Relaxed structures from a DFT study of Ru(chd)(CO)3 adsorbed on Al-terminated RuAl(100) precovered with 1.2 chd per nm²

They can include metastable forms and reference structures, such as a clean host or a free molecule. Learned potentials proposed many of the starting structures, and made any amorphous part.

A slab (Al72C21H24O3Ru55), relaxed in rev-vdW-DF2 with the first 72 atoms held:
175
Lattice="12.6974 0 0 0 12.6974 0 0 0 32.5" pbc="T T F"
Al 0 0 6
Al 4.233 0 6
Al 8.465 0 6
Al 2.116 2.116 6
Al 6.349 2.116 6
Al 10.581 2.116 6
Al 0 4.233 6
Al 4.233 4.233 6
Al 8.465 4.233 6
Al 2.116 6.349 6
Al 6.349 6.349 6
Al 10.581 6.349 6
Al 0 8.465 6
Al 4.233 8.465 6
Al 8.465 8.465 6
Al 2.116 10.581 6
Al 6.349 10.581 6
Al 10.581 10.581 6
Ru 2.116 0 7.496
Ru 6.349 0 7.496
Ru 10.581 0 7.496
Ru 0 2.116 7.496
Ru 4.233 2.116 7.496
Ru 8.465 2.116 7.496
Ru 2.116 4.233 7.496
Ru 6.349 4.233 7.496
Ru 10.581 4.233 7.496
Ru 0 6.349 7.496
Ru 4.233 6.349 7.496
Ru 8.465 6.349 7.496
Ru 2.116 8.465 7.496
Ru 6.349 8.465 7.496
Ru 10.581 8.465 7.496
Ru 0 10.581 7.496
Ru 4.233 10.581 7.496
Ru 8.465 10.581 7.496
Al 0 0 8.993
Al 4.233 0 8.993
Al 8.465 0 8.993
Al 2.116 2.116 8.993
Al 6.349 2.116 8.993
Al 10.581 2.116 8.993
Al 0 4.233 8.993
Al 4.233 4.233 8.993
Al 8.465 4.233 8.993
Al 2.116 6.349 8.993
Al 6.349 6.349 8.993
Al 10.581 6.349 8.993
Al 0 8.465 8.993
Al 4.233 8.465 8.993
Al 8.465 8.465 8.993
Al 2.116 10.581 8.993
Al 6.349 10.581 8.993
Al 10.581 10.581 8.993
Ru 2.116 0 10.489
Ru 6.349 0 10.489
Ru 10.581 0 10.489
Ru 0 2.116 10.489
Ru 4.233 2.116 10.489
Ru 8.465 2.116 10.489
Ru 2.116 4.233 10.489
Ru 6.349 4.233 10.489
Ru 10.581 4.233 10.489
Ru 0 6.349 10.489
Ru 4.233 6.349 10.489
Ru 8.465 6.349 10.489
Ru 2.116 8.465 10.489
Ru 6.349 8.465 10.489
Ru 10.581 8.465 10.489
Ru 0 10.581 10.489
Ru 4.233 10.581 10.489
Ru 8.465 10.581 10.489
Al 6.336 6.357 11.947
Al 12.692 0.012 11.969
Al 2.11 2.104 11.962
Al 6.354 2.123 11.953
Al 10.576 2.103 11.98
Al 0 4.238 11.957
Al 4.236 4.224 11.955
Al 8.468 4.206 11.962
Al 10.593 6.35 11.965
Al 2.106 6.355 11.96
Al 0.009 8.451 11.956
Al 4.24 8.476 11.971
Al 8.454 8.483 11.966
Al 2.129 10.586 11.975
Al 6.353 10.568 11.989
Al 10.572 10.612 11.976
Al 4.229 12.688 11.973
Al 8.474 12.688 11.994
Ru 8.468 6.342 13.437
Ru 0.001 10.572 13.45
Ru 4.229 2.087 13.52
Ru 12.681 2.123 13.524
Ru 2.114 4.231 13.517
Ru 6.365 4.238 13.522
Ru 10.572 4.239 13.505
Ru 4.227 6.345 13.512
Ru 12.672 6.369 13.548
Ru 2.103 8.491 13.522
Ru 10.578 8.496 13.455
Ru 6.347 12.684 13.463
Ru 8.478 2.1 13.551
Ru 6.377 8.475 13.552
Ru 4.206 10.605 13.561
Ru 8.509 10.576 13.566
Ru 2.162 12.667 13.559
Ru 10.528 12.686 13.595
Al 6.364 2.096 14.732
Al 6.367 6.357 14.745
Al 12.689 12.675 14.722
Al 2.109 2.094 14.765
Al 4.24 4.211 14.752
Al 12.677 4.247 14.761
Al 2.105 6.37 14.755
Al 4.235 8.481 14.757
Al 10.575 2.116 14.885
Al 8.492 4.263 14.852
Al 10.545 6.377 14.878
Al 8.526 8.443 14.896
Al 12.656 8.5 14.857
Al 6.368 10.601 14.863
Al 2.031 10.582 15.013
Al 10.664 10.575 15.036
Al 4.317 12.689 15.021
Al 8.371 12.675 15.053
C 9.449 6.65 16.607
H 5.79 1.905 16.684
O 8.78 7.749 16.682
H 0.551 12.493 16.674
O 10.404 2.464 16.895
C 11.144 10.244 17.044
H 6.456 6.647 17.079
C 12.044 9.063 17.097
C 1.411 10.493 17.07
C 6.975 11.166 17.116
C 7.879 12.347 17.059
C 4.92 12.609 17.079
C 9.898 3.514 17.228
C 0.721 9.207 17.175
C 5.603 11.319 17.191
H 11.618 8.069 17.277
H 1.328 8.31 17.339
H 7.396 10.17 17.299
H 4.986 10.427 17.348
H 6.616 4.121 17.388
C 5.785 1.113 17.488
H 10.174 9.966 17.496
C 0.548 11.699 17.474
H 8.849 12.077 17.514
H 2.367 10.465 17.618
H 3.958 12.588 17.617
H 7.846 1.712 17.79
H 11.192 12.316 17.781
C 7.24 0.795 17.872
C 11.787 11.389 17.857
Ru 9.317 5.092 18.025
C 7.077 4.841 18.073
C 6.428 6.204 18.103
H 5.3 1.663 18.315
H 5.351 6.119 18.347
H 1.032 12.244 18.304
C 11.12 5.461 18.518
H 7.342 8.12 18.588
O 12.209 5.699 18.837
H 7.247 0.506 18.942
H 11.779 11.099 18.925
C 7.157 7.149 19.066
C 7.672 4.289 19.263
H 7.633 3.225 19.503
C 8.47 6.54 19.523
C 8.445 5.194 20.033
H 9.168 7.232 20.003
H 6.527 7.347 19.953
H 9.025 4.858 20.894

A slab (Al72C21H24O3Ru55), relaxed in rev-vdW-DF2 with the first 72 atoms held:
175
Lattice="12.6974 0 0 0 12.6974 0 0 0 32.5" pbc="T T F"
Al 0 0 6
Al 4.233 0 6
Al 8.465 0 6
Al 2.116 2.116 6
Al 6.349 2.116 6
Al 10.581 2.116 6
Al 0 4.233 6
Al 4.233 4.233 6
Al 8.465 4.233 6
Al 2.116 6.349 6
Al 6.349 6.349 6
Al 10.581 6.349 6
Al 0 8.465 6
Al 4.233 8.465 6
Al 8.465 8.465 6
Al 2.116 10.581 6
Al 6.349 10.581 6
Al 10.581 10.581 6
Ru 2.116 0 7.496
Ru 6.349 0 7.496
Ru 10.581 0 7.496
Ru 0 2.116 7.496
Ru 4.233 2.116 7.496
Ru 8.465 2.116 7.496
Ru 2.116 4.233 7.496
Ru 6.349 4.233 7.496
Ru 10.581 4.233 7.496
Ru 0 6.349 7.496
Ru 4.233 6.349 7.496
Ru 8.465 6.349 7.496
Ru 2.116 8.465 7.496
Ru 6.349 8.465 7.496
Ru 10.581 8.465 7.496
Ru 0 10.581 7.496
Ru 4.233 10.581 7.496
Ru 8.465 10.581 7.496
Al 0 0 8.993
Al 4.233 0 8.993
Al 8.465 0 8.993
Al 2.116 2.116 8.993
Al 6.349 2.116 8.993
Al 10.581 2.116 8.993
Al 0 4.233 8.993
Al 4.233 4.233 8.993
Al 8.465 4.233 8.993
Al 2.116 6.349 8.993
Al 6.349 6.349 8.993
Al 10.581 6.349 8.993
Al 0 8.465 8.993
Al 4.233 8.465 8.993
Al 8.465 8.465 8.993
Al 2.116 10.581 8.993
Al 6.349 10.581 8.993
Al 10.581 10.581 8.993
Ru 2.116 0 10.489
Ru 6.349 0 10.489
Ru 10.581 0 10.489
Ru 0 2.116 10.489
Ru 4.233 2.116 10.489
Ru 8.465 2.116 10.489
Ru 2.116 4.233 10.489
Ru 6.349 4.233 10.489
Ru 10.581 4.233 10.489
Ru 0 6.349 10.489
Ru 4.233 6.349 10.489
Ru 8.465 6.349 10.489
Ru 2.116 8.465 10.489
Ru 6.349 8.465 10.489
Ru 10.581 8.465 10.489
Ru 0 10.581 10.489
Ru 4.233 10.581 10.489
Ru 8.465 10.581 10.489
Al 8.48 0.009 11.966
Al 12.69 0.01 11.972
Al 2.116 2.114 11.964
Al 6.351 2.14 11.981
Al 10.58 2.12 11.966
Al 4.249 4.22 11.96
Al 8.455 4.237 11.978
Al 12.694 4.234 11.976
Al 2.096 6.349 11.956
Al 6.361 6.336 11.987
Al 10.576 6.346 11.967
Al 0.012 8.455 11.977
Al 4.228 8.47 11.96
Al 8.48 8.457 11.963
Al 2.133 10.576 11.967
Al 6.341 10.587 11.962
Al 10.57 10.582 11.95
Al 4.218 12.689 11.956
Ru 4.235 6.354 13.447
Ru 6.358 0.006 13.454
Ru 10.589 0.004 13.522
Ru 4.263 2.116 13.525
Ru 8.434 2.127 13.53
Ru 2.12 4.229 13.517
Ru 10.568 4.237 13.525
Ru 2.121 8.469 13.525
Ru 6.344 8.503 13.48
Ru 10.62 8.464 13.519
Ru 4.248 10.544 13.535
Ru 0.011 10.579 13.462
Ru 8.432 10.595 13.506
Ru 2.081 12.68 13.512
Ru 0.002 2.081 13.571
Ru 6.366 4.218 13.605
Ru 8.434 6.338 13.552
Ru -0.001 6.389 13.573
Al 8.466 8.477 14.747
Al 10.572 10.579 14.715
Al 4.229 12.677 14.705
Al 2.145 2.091 14.765
Al 10.553 2.107 14.762
Al 12.69 4.236 14.764
Al 4.247 4.25 14.774
Al 2.143 6.361 14.757
Al 10.562 6.363 14.778
Al 8.448 0.013 14.861
Al 8.475 4.22 14.911
Al 6.301 6.397 14.915
Al 4.247 8.446 14.901
Al 2.116 10.572 14.858
Al 0.036 8.569 15.045
Al 6.336 10.66 14.982
Al 12.678 12.597 15.008
Al 6.351 2.016 15.055
H 4.401 12.093 16.64
C 5.579 7.137 16.689
O 4.667 8.036 16.741
H 10.796 11.045 16.673
O 8.495 4.375 16.935
C 0.405 9.051 17.041
C 7.836 0.561 17.108
C 6.657 1.479 17.054
C 1.566 9.991 17.092
C 6.385 11.218 17.054
C 0.057 11.995 17.072
C 1.365 11.357 17.183
C 7.671 11.886 17.19
H 8.827 0.975 17.332
H 2.572 9.603 17.293
H 2.233 12.004 17.346
C 7.683 5.113 17.448
H 8.551 11.258 17.363
H 6.935 2.429 17.542
H 3.124 5.813 17.48
H 0.713 8.084 17.483
C 11.583 11.092 17.482
C 5.183 12.081 17.454
H 0.046 0.265 17.6
H 6.384 10.238 17.555
H 4.582 1.441 17.78
H 11.053 9.021 17.834
C 5.503 0.834 17.854
H 4.721 3.9 17.887
C 11.955 9.654 17.879
Ru 6.466 6.219 18.297
H 4.626 11.588 18.271
H 11.013 11.564 18.302
C 4.718 4.804 18.507
C 3.418 5.582 18.522
C 7.728 7.627 18.519
O 8.46 8.523 18.629
H 3.212 7.743 18.751
H 5.785 0.827 18.924
H 2.608 4.946 18.928
H 12.27 9.675 18.94
C 3.561 6.88 19.335
C 5.546 4.758 19.684
C 5.005 7.098 19.751
H 6.102 3.866 19.979
H 5.229 8.093 20.149
H 2.928 6.836 20.241
C 5.715 5.998 20.355
H 6.398 6.101 21.2

A slab (Al72C21H24O3Ru55), relaxed in rev-vdW-DF2 with the first 72 atoms held:
175
Lattice="12.6974 0 0 0 12.6974 0 0 0 32.5" pbc="T T F"
Al 0 0 6
Al 4.233 0 6
Al 8.465 0 6
Al 2.116 2.116 6
Al 6.349 2.116 6
Al 10.581 2.116 6
Al 0 4.233 6
Al 4.233 4.233 6
Al 8.465 4.233 6
Al 2.116 6.349 6
Al 6.349 6.349 6
Al 10.581 6.349 6
Al 0 8.465 6
Al 4.233 8.465 6
Al 8.465 8.465 6
Al 2.116 10.581 6
Al 6.349 10.581 6
Al 10.581 10.581 6
Ru 2.116 0 7.496
Ru 6.349 0 7.496
Ru 10.581 0 7.496
Ru 0 2.116 7.496
Ru 4.233 2.116 7.496
Ru 8.465 2.116 7.496
Ru 2.116 4.233 7.496
Ru 6.349 4.233 7.496
Ru 10.581 4.233 7.496
Ru 0 6.349 7.496
Ru 4.233 6.349 7.496
Ru 8.465 6.349 7.496
Ru 2.116 8.465 7.496
Ru 6.349 8.465 7.496
Ru 10.581 8.465 7.496
Ru 0 10.581 7.496
Ru 4.233 10.581 7.496
Ru 8.465 10.581 7.496
Al 0 0 8.993
Al 4.233 0 8.993
Al 8.465 0 8.993
Al 2.116 2.116 8.993
Al 6.349 2.116 8.993
Al 10.581 2.116 8.993
Al 0 4.233 8.993
Al 4.233 4.233 8.993
Al 8.465 4.233 8.993
Al 2.116 6.349 8.993
Al 6.349 6.349 8.993
Al 10.581 6.349 8.993
Al 0 8.465 8.993
Al 4.233 8.465 8.993
Al 8.465 8.465 8.993
Al 2.116 10.581 8.993
Al 6.349 10.581 8.993
Al 10.581 10.581 8.993
Ru 2.116 0 10.489
Ru 6.349 0 10.489
Ru 10.581 0 10.489
Ru 0 2.116 10.489
Ru 4.233 2.116 10.489
Ru 8.465 2.116 10.489
Ru 2.116 4.233 10.489
Ru 6.349 4.233 10.489
Ru 10.581 4.233 10.489
Ru 0 6.349 10.489
Ru 4.233 6.349 10.489
Ru 8.465 6.349 10.489
Ru 2.116 8.465 10.489
Ru 6.349 8.465 10.489
Ru 10.581 8.465 10.489
Ru 0 10.581 10.489
Ru 4.233 10.581 10.489
Ru 8.465 10.581 10.489
Al 6.343 10.595 11.948
Al 12.686 0.003 11.972
Al 2.104 2.121 11.963
Al 6.358 2.126 11.961
Al 10.586 2.107 11.975
Al 0.013 4.236 11.97
Al 4.239 4.233 11.955
Al 8.453 4.222 11.958
Al 6.351 6.337 11.964
Al 2.103 6.358 11.982
Al 10.613 6.356 11.975
Al 4.208 8.466 11.963
Al 8.485 8.472 11.964
Al 12.688 8.454 11.993
Al 2.125 10.576 11.965
Al 10.568 10.578 11.971
Al 4.225 12.69 11.957
Al 8.478 12.693 11.972
Ru 6.345 8.463 13.435
Ru 6.347 0.006 13.515
Ru 4.234 2.119 13.51
Ru 8.493 2.13 13.53
Ru 10.574 4.234 13.453
Ru 2.126 4.25 13.524
Ru 6.371 4.257 13.548
Ru 8.498 6.349 13.457
Ru 4.24 6.358 13.499
Ru 2.104 8.473 13.544
Ru 0.002 10.582 13.46
Ru 4.212 10.566 13.544
Ru 8.452 10.552 13.534
Ru 2.084 12.687 13.514
Ru 10.607 0.042 13.575
Ru 12.67 2.066 13.558
Ru 12.691 6.395 13.592
Ru 10.576 8.407 13.574
Al 12.682 4.235 14.723
Al 6.336 10.562 14.745
Al 10.588 10.572 14.724
Al 4.208 12.696 14.748
Al 2.097 2.115 14.754
Al 6.37 2.129 14.757
Al 4.248 4.253 14.759
Al 4.263 8.436 14.842
Al 8.48 12.693 14.764
Al 8.501 4.275 14.862
Al 2.121 6.371 14.876
Al 6.377 6.384 14.874
Al 8.445 8.402 14.899
Al 2.074 10.579 14.873
Al 10.587 2.213 15.024
Al 10.58 6.264 15.041
Al 12.679 8.55 15.016
Al 12.689 12.607 15.048
C 6.66 7.464 16.61
H 12.507 3.699 16.678
O 7.758 8.133 16.681
H 10.728 10.018 16.674
O 2.474 6.541 16.891
C 10.254 5.798 17.049
C 10.506 2.837 17.075
C 9.073 4.898 17.107
C 0.038 9.174 17.076
C 1.465 11.239 17.128
C 0.284 12.139 17.061
C 9.219 3.525 17.184
C 3.527 7.042 17.226
C 1.32 9.865 17.195
H 6.804 10.445 17.174
H 8.08 5.324 17.289
H 2.456 11.666 17.318
H 8.323 2.916 17.351
H 2.213 9.254 17.359
H 4.284 10.331 17.409
H 0.543 0.415 17.517
C 11.712 3.701 17.479
H 9.981 6.773 17.494
C 11.524 10.031 17.474
H 10.484 1.879 17.619
H 0.064 8.211 17.611
H 12.327 5.756 17.781
H 10.899 12.087 17.758
C 11.401 5.159 17.861
C 11.824 11.493 17.855
Ru 5.114 7.588 18.032
C 4.963 9.834 18.11
C 6.347 10.437 18.188
H 12.258 3.216 18.307
H 10.979 9.545 18.303
C 5.445 5.768 18.495
H 6.284 11.501 18.487
H 8.208 9.406 18.653
O 5.668 4.673 18.802
H 11.114 5.167 18.93
H 12.093 11.507 18.929
C 7.249 9.637 19.138
C 4.357 9.249 19.278
H 3.291 9.334 19.496
C 6.568 8.351 19.569
H 7.482 10.235 20.039
H 7.217 7.615 20.054
C 5.213 8.428 20.054
H 4.838 7.852 20.902

A slab (Al72C21H24O3Ru55), relaxed in rev-vdW-DF2 with the first 72 atoms held:
175
Lattice="12.6974 0 0 0 12.6974 0 0 0 32.5" pbc="T T F"
Al 0 0 6
Al 4.233 0 6
Al 8.465 0 6
Al 2.116 2.116 6
Al 6.349 2.116 6
Al 10.581 2.116 6
Al 0 4.233 6
Al 4.233 4.233 6
Al 8.465 4.233 6
Al 2.116 6.349 6
Al 6.349 6.349 6
Al 10.581 6.349 6
Al 0 8.465 6
Al 4.233 8.465 6
Al 8.465 8.465 6
Al 2.116 10.581 6
Al 6.349 10.581 6
Al 10.581 10.581 6
Ru 2.116 0 7.496
Ru 6.349 0 7.496
Ru 10.581 0 7.496
Ru 0 2.116 7.496
Ru 4.233 2.116 7.496
Ru 8.465 2.116 7.496
Ru 2.116 4.233 7.496
Ru 6.349 4.233 7.496
Ru 10.581 4.233 7.496
Ru 0 6.349 7.496
Ru 4.233 6.349 7.496
Ru 8.465 6.349 7.496
Ru 2.116 8.465 7.496
Ru 6.349 8.465 7.496
Ru 10.581 8.465 7.496
Ru 0 10.581 7.496
Ru 4.233 10.581 7.496
Ru 8.465 10.581 7.496
Al 0 0 8.993
Al 4.233 0 8.993
Al 8.465 0 8.993
Al 2.116 2.116 8.993
Al 6.349 2.116 8.993
Al 10.581 2.116 8.993
Al 0 4.233 8.993
Al 4.233 4.233 8.993
Al 8.465 4.233 8.993
Al 2.116 6.349 8.993
Al 6.349 6.349 8.993
Al 10.581 6.349 8.993
Al 0 8.465 8.993
Al 4.233 8.465 8.993
Al 8.465 8.465 8.993
Al 2.116 10.581 8.993
Al 6.349 10.581 8.993
Al 10.581 10.581 8.993
Ru 2.116 0 10.489
Ru 6.349 0 10.489
Ru 10.581 0 10.489
Ru 0 2.116 10.489
Ru 4.233 2.116 10.489
Ru 8.465 2.116 10.489
Ru 2.116 4.233 10.489
Ru 6.349 4.233 10.489
Ru 10.581 4.233 10.489
Ru 0 6.349 10.489
Ru 4.233 6.349 10.489
Ru 8.465 6.349 10.489
Ru 2.116 8.465 10.489
Ru 6.349 8.465 10.489
Ru 10.581 8.465 10.489
Ru 0 10.581 10.489
Ru 4.233 10.581 10.489
Ru 8.465 10.581 10.489
Al 12.69 0.011 11.95
Al 10.592 6.343 11.941
Al 4.223 0.002 11.95
Al 2.128 2.112 11.962
Al 6.353 2.128 11.977
Al 10.571 2.101 11.964
Al 4.246 4.241 11.973
Al 8.455 4.225 11.973
Al 12.696 4.24 11.957
Al 2.127 6.348 11.96
Al 6.333 6.347 11.989
Al 4.241 8.46 11.977
Al 8.437 8.478 11.979
Al 12.692 8.458 11.963
Al 2.134 10.58 11.961
Al 6.362 10.57 11.99
Al 10.562 10.59 11.969
Al 8.48 12.692 11.987
Ru 8.457 6.349 13.45
Ru 0.006 10.576 13.442
Ru 6.36 0.001 13.454
Ru 0.004 2.12 13.514
Ru 4.266 2.119 13.538
Ru 8.439 2.147 13.545
Ru 2.118 4.234 13.526
Ru 10.559 4.227 13.508
Ru 0.005 6.373 13.525
Ru 2.105 8.479 13.505
Ru 10.548 8.478 13.468
Ru 4.238 10.568 13.512
Ru 2.112 12.673 13.531
Ru 6.383 4.198 13.575
Ru 4.25 6.37 13.556
Ru 6.353 8.497 13.567
Ru 8.463 10.542 13.577
Ru 10.57 12.667 13.555
Al 10.56 6.382 14.714
Al 4.256 12.678 14.727
Al 12.691 12.674 14.746
Al 2.137 2.102 14.759
Al 10.56 2.108 14.756
Al 4.258 4.244 14.775
Al 12.675 4.246 14.753
Al 2.122 6.375 14.765
Al 8.436 -0.001 14.862
Al 6.393 6.361 14.871
Al 4.231 8.495 14.884
Al 12.668 8.499 14.879
Al 2.088 10.547 14.896
Al 10.588 10.528 14.9
Al 8.482 4.317 15.011
Al 8.463 8.384 15.035
Al 6.351 10.654 14.99
Al 6.369 2.023 15.05
H 10.465 5.817 16.64
C 12.373 9.632 16.581
O 11.239 10.239 16.686
H 4.411 12.131 16.663
O 3.816 8.788 16.843
C 8.192 7.891 17.049
C 2.743 9.359 17.023
C 7.861 0.601 17.108
C 6.685 1.518 17.052
C 8.475 4.937 17.067
C 7.016 6.979 17.126
C 6.407 11.26 17.056
C 7.182 5.608 17.201
C 7.699 11.925 17.184
H 8.858 1.011 17.308
H 6.022 7.392 17.332
H 8.586 11.301 17.347
H 6.299 4.983 17.376
H 6.962 2.477 17.527
C 9.679 5.811 17.45
H 7.927 8.855 17.517
C 5.212 12.129 17.46
H 8.476 3.98 17.612
H 6.402 10.291 17.579
H 12.636 12.542 17.653
H 4.614 1.494 17.777
C 9.358 7.263 17.842
H 10.271 7.875 17.755
C 5.531 0.883 17.856
Ru 1.229 9.977 17.922
H 2.476 12.604 18.029
H 10.247 5.331 18.267
H 4.673 11.639 18.286
C 0.416 11.957 18.446
C 1.829 11.997 18.666
C 0.855 8.321 18.765
H 5.812 0.879 18.927
H 9.084 7.26 18.915
H 11.363 10.82 18.962
C 12.4 11.015 19.245
O 0.627 7.329 19.318
C 2.321 11.078 19.63
H 3.405 10.941 19.688
C 0.049 10.833 20.706
C 1.574 10.826 20.923
H 12.293 9.901 21.075
H 12.278 11.651 21.284
H 1.902 9.867 21.351
H 1.863 11.602 21.655

A slab (Al72C21H24O3Ru55), relaxed in rev-vdW-DF2 with the first 72 atoms held:
175
Lattice="12.6974 0 0 0 12.6974 0 0 0 32.5" pbc="T T F"
Al 0 0 6
Al 4.233 0 6
Al 8.465 0 6
Al 2.116 2.116 6
Al 6.349 2.116 6
Al 10.581 2.116 6
Al 0 4.233 6
Al 4.233 4.233 6
Al 8.465 4.233 6
Al 2.116 6.349 6
Al 6.349 6.349 6
Al 10.581 6.349 6
Al 0 8.465 6
Al 4.233 8.465 6
Al 8.465 8.465 6
Al 2.116 10.581 6
Al 6.349 10.581 6
Al 10.581 10.581 6
Ru 2.116 0 7.496
Ru 6.349 0 7.496
Ru 10.581 0 7.496
Ru 0 2.116 7.496
Ru 4.233 2.116 7.496
Ru 8.465 2.116 7.496
Ru 2.116 4.233 7.496
Ru 6.349 4.233 7.496
Ru 10.581 4.233 7.496
Ru 0 6.349 7.496
Ru 4.233 6.349 7.496
Ru 8.465 6.349 7.496
Ru 2.116 8.465 7.496
Ru 6.349 8.465 7.496
Ru 10.581 8.465 7.496
Ru 0 10.581 7.496
Ru 4.233 10.581 7.496
Ru 8.465 10.581 7.496
Al 0 0 8.993
Al 4.233 0 8.993
Al 8.465 0 8.993
Al 2.116 2.116 8.993
Al 6.349 2.116 8.993
Al 10.581 2.116 8.993
Al 0 4.233 8.993
Al 4.233 4.233 8.993
Al 8.465 4.233 8.993
Al 2.116 6.349 8.993
Al 6.349 6.349 8.993
Al 10.581 6.349 8.993
Al 0 8.465 8.993
Al 4.233 8.465 8.993
Al 8.465 8.465 8.993
Al 2.116 10.581 8.993
Al 6.349 10.581 8.993
Al 10.581 10.581 8.993
Ru 2.116 0 10.489
Ru 6.349 0 10.489
Ru 10.581 0 10.489
Ru 0 2.116 10.489
Ru 4.233 2.116 10.489
Ru 8.465 2.116 10.489
Ru 2.116 4.233 10.489
Ru 6.349 4.233 10.489
Ru 10.581 4.233 10.489
Ru 0 6.349 10.489
Ru 4.233 6.349 10.489
Ru 8.465 6.349 10.489
Ru 2.116 8.465 10.489
Ru 6.349 8.465 10.489
Ru 10.581 8.465 10.489
Ru 0 10.581 10.489
Ru 4.233 10.581 10.489
Ru 8.465 10.581 10.489
Al 6.334 2.114 11.95
Al 2.11 2.103 11.972
Al 10.596 2.116 11.96
Al 4.244 4.233 11.96
Al 8.457 4.247 11.969
Al 12.683 4.235 11.951
Al 10.583 6.349 11.966
Al 2.115 6.358 11.97
Al 6.353 6.351 11.959
Al 0.01 8.463 11.959
Al 4.223 8.468 11.96
Al 8.47 8.469 11.972
Al 2.122 10.578 11.973
Al 6.357 10.583 11.959
Al 10.572 10.579 11.959
Al 0.006 12.695 11.959
Al 4.234 12.696 11.967
Al 8.464 12.687 11.97
Ru 10.556 0.007 13.509
Ru 0.008 2.109 13.516
Ru 4.197 2.126 13.513
Ru 8.474 2.119 13.456
Ru 2.124 4.23 13.462
Ru 6.355 4.24 13.514
Ru 10.542 4.22 13.513
Ru 4.207 6.341 13.511
Ru 0.033 6.356 13.534
Ru 6.354 8.469 13.506
Ru 10.586 8.467 13.522
Ru 0.003 10.577 13.507
Ru 4.239 10.583 13.527
Ru 6.384 12.691 13.532
Ru 2.123 0.03 13.581
Ru 8.467 6.321 13.575
Ru 2.119 8.419 13.585
Ru 8.47 10.627 13.585
Al 6.341 2.12 14.7
Al 12.687 4.227 14.702
Al 4.265 0.027 14.779
Al 12.672 0.008 14.754
Al 10.573 2.112 14.849
Al 4.224 4.229 14.846
Al 6.321 6.34 14.756
Al 10.607 6.326 14.765
Al 4.248 8.449 14.774
Al 8.469 8.471 14.766
Al 12.694 8.464 14.791
Al 2.118 10.579 14.76
Al 6.347 10.586 14.79
Al 10.595 10.601 14.777
Al 2.098 2.201 14.996
Al 8.435 4.143 14.993
Al 2.132 6.227 15.048
Al 8.482 0.126 15.054
H 6.544 2.587 16.681
H 0.191 3.671 16.675
C 8.873 0.643 17.043
C 10.019 1.61 17.076
C 2.163 2.769 17.074
C 8.48 3.581 17.077
C 3.644 4.787 17.107
C 2.477 5.72 17.051
C 9.793 2.971 17.188
C 3.461 3.419 17.198
H 11.027 1.244 17.288
H 10.653 3.633 17.336
H 4.645 5.186 17.307
O 4.399 12.686 17.311
H 4.338 2.783 17.356
H 2.683 9.272 17.419
C 7.325 2.66 17.491
C 0.976 3.651 17.482
H 2.778 6.679 17.512
H 9.209 12.386 17.492
H 2.155 1.797 17.591
H 8.445 4.561 17.578
H 0.408 5.714 17.793
H 6.846 0.583 17.882
C 7.734 1.235 17.901
C 1.323 5.099 17.87
H 0.242 9.153 17.913
O 12.487 12.242 17.963
C 3.672 12.211 18.088
H 6.747 3.127 18.309
H 0.422 3.175 18.312
C 2.307 9.412 18.44
C 0.801 12.014 18.475
H 0.997 7.727 18.621
C 0.935 8.825 18.706
H 1.613 5.095 18.94
H 8.074 1.281 18.954
H 4.356 9.294 19.3
Ru 2.425 11.474 19.318
C 3.291 9.448 19.483
H 12.138 9.739 20.015
C 0.414 9.233 20.096
C 2.659 0.251 20.536
H 0.244 8.338 20.722
C 2.804 9.847 20.758
C 1.398 10.146 20.802
O 2.763 1.13 21.275
H 3.477 10.008 21.601
H 1.032 10.613 21.721
